DFT results

GGA-PBEsol gives tetragonal Ta<sub>2</sub>Cr (No. 129) a bulk modulus of 218 GPa.

r²SCAN gives tetragonal ordered Zr<sub>0.5</sub>Ti<sub>0.5</sub>Cu<sub>2</sub>In (No. 123) a volume of 15.6 Å³ per atom.

SevenNet-0+D3(BJ) (machine-learned potential) predicts that rhombohedral ordered Cd<sub>0.8</sub>Hg<sub>0.2</sub>S<sub>0.6</sub>Te<sub>0.4</sub> (No. 160) has a lowest optical phonon at the zone centre (negative if imaginary) of 17.94 cm⁻¹.

r²SCAN+SOC predicts that BaSr2ZrAl2O9 (P-3m1) (+1% biaxial strain in the (0001) plane, other dimensions held) has a density of states within about 0.4 eV of the Fermi level of 0.622 states/eV per atom, an energy relative to the unstrained cell of 2.865 meV/atom and a mean in-plane stress, positive in tension of 3.628 GPa.